DFT results

We ran PET-OMat-S (machine-learned potential) on Sn_Ge^× (next to 1 Si and 3 Sn) in ordered Sn0.2Ge0.6Si0.2 [P1, no. 1] (30-atom supercell, referenced to the pure elements) and found that its formation energy is 0.51 eV.

When Ge2SnSiO8 [Imm2] is calculated with WC, the volume is 9.9 Å³/atom.

When Ga_Si (site 4 of 8) in CGe7Si8 [Pm, no. 6] (12.5% Ga-doped) is calculated with HSEsol, the density of states within about 0.4 eV of the Fermi level is 0.108 states/eV per atom.

We ran SevenNet-l3i5 (machine-learned potential) on AcOPZn [P4/nmm, no. 129] and found that its lowest optical phonon at the zone centre (negative if imaginary) is 71.64 cm⁻¹.

When a (100) slab of BrCaI2K [P21/m, no. 11] (film 17.5 angstroms in thickness) is calculated with HISS+SOC, the electron affinity is 1.91 eV.

We ran DFT-HSE06 on Ag_Si in Cu2Se4SiZn [Pmn21, no. 31] (substituted fraction x = 1/4) (remark: doubtful: it includes the strain energy of another functional's geometry) and found that its substitution energy is 3.39 eV.

When Sc substituting for Ta (3-fold site) in Ta3AlC2 [P63/mmc] (1 in 24) is calculated with DFT-r2SCAN (remark: doubtful), the substitution energy is -0.24 eV.

When As4Ga3In3Sb2 [Pmm2, no. 25] is calculated with DFT-HSE06, the computed widest gap near the Fermi level is 0.242 eV and the computed gap between filled and empty levels is 0.242 eV.

When Mn2Ge [P-62m] is calculated with DFT-PBEsol, the density of states within about 0.2 eV of the Fermi level is 0.597 states/eV per atom, the spin polarisation near the Fermi level is 4.40 %, the shear modulus (Hill average) is 62.54 GPa, the Young's modulus (Hill average) is 164.3 GPa, the elastic constant C11 is 232.9 GPa and the elastic constant C12 is 101.6 GPa.

We ran r2SCAN+rVV10 on CrOs5V6 [Immm, no. 71] and found that its computed band gap is 0.00 eV.

When a (100) slab of CuSbTi [I4/mmm, no. 139] (film 11.6 angstroms in thickness) is calculated with DFT-HSE06 (remark: doubtful: it includes the strain energy of another functional's geometry), the surface energy is 1.26 J/m2.

When the (010) surface of BiVO4 [Pbcn] (5.9 Å film) is calculated with HISS, the electron affinity is 4.21 eV.

We ran SG4 on As3Ca2La4N2 [I4/mmm, no. 139] and found that its density of states within about 0.4 eV of the Fermi level is 0.236 states/eV per atom.

We ran vdW-DF-cx on Al_Ga in As4Ga2MgSn [I-42m, no. 121] (substituted fraction x = 1/8) (remark: doubtful: it includes the strain energy of another functional's geometry) and found that its substitution energy is -0.34 eV.

We ran HSE06+D3 on a two-dimensional crystal of AsGaSiTe [P3m1, no. 156] (1L) and found that its cleavage energy is 0.21 J/m2.

When Bi2O2Te [I4/mmm, no. 139] is calculated with DFT-r2SCAN, the density of states within about 0.4 eV of the Fermi level is 0.048 states/eV per atom.